First-principles data

orthorhombic zirconium disilicide (ZrSi$_{2}$) (space group Cmcm), C49, cell axes c < a < b, shear loading in the (100)[001] system with the other stress components held at zero; RPBE (remark: not checked against measurements; in r2SCAN an instability sets in before the peak); engineering shear strain at the peak stress 24.5 %
cubic boron monoarsenide (BAs) (space group F$\bar{4}$3m), pure shear stress on the (110) plane in the [1$\bar{1}$0] direction; PBEsol (remark: not checked against measurements; another distortion may set in much earlier); engineering shear strain at the peak stress 38.5 %